When the gas-phase oxidative addition Ir(acac)(cod) + N2H4 → Ir(acac)(NH2)2(cod) (acac: acetylacetonate, cod: 1,5-cyclooctadiene) is calculated with ωB97X-D3(BJ), the Ir Hirshfeld charge (product) is 0.38 e.